Simulation summary

When a sheet of ZnSnSe2 (same cell size and shape as SnZnS2) is calculated with DFT-r2SCAN, the average nearest-neighbor distance is 2.511 angstrom, the out-of-plane distance between the outermost atoms is 5.103 angstrom and the ⟨d⟩ from the Se site to its 3 NNs is 2.511 angstrom.
When NiFe3B2 in Fmm2 (applied [100]–[010] shear of +1.2%) is calculated with DFT-PBEsol, the average nearest-neighbor distance is 2.114 angstrom, the minimum first-shell coordination distance d_min of B is 2.082 angstrom and the maximum distance from B to its first-shell neighbors is 2.147 angstrom.